Calculated properties

[r²SCAN+rVV10] Ba2La2Sb2O [I4/mmm]: average Bader volume of Ba = 31.7 Å³, average Bader volume of La = 23.7 Å³, average Bader volume of Sb = 50.2 Å³, average Bader volume of O = 14.9 Å³
[r2SCAN meta-GGA] CaCu2Mg [Pnma]: volume-specific absorption cross-section σ_abs/V of a small sphere in H₂O (400–700 nm) = 28 μm²/μm³, volume-specific absorption cross-section σ_abs/V of a small sphere in H₂O (700–1350 nm) = 2.5 μm²/μm³
[r2SCAN meta-GGA] Ba2ZrW2N6 [R-3m]: VB1–VB2 splitting = 0.37 eV
[r²SCAN+rVV10] CdI6Np [P-31m]: average Bader volume of Cd = 18.4 Å³, average Bader volume of Np = 20.9 Å³, average Bader volume of I = 48.2 Å³
[r2SCAN meta-GGA] Ni2Rh4GaAl [P4/mmm]: cell volume per atom = 13 Å3/atom
[r2SCAN meta-GGA] FH3KO3P [P21/c]: incompressibility = 16 GPa
[HSE06 hybrid DFT] CsCrO3Cl (caesium chlorochromate) [Pnma]: calculated electronic band gap = 4.4 eV
[r2SCAN meta-GGA] P3SSe2Y6 [C2/m]: average Bader volume of Y = 15.4 Å³, average Bader volume of P = 30.4 Å³, average Bader volume of Se = 31.7 Å³, average Bader volume of S = 29.3 Å³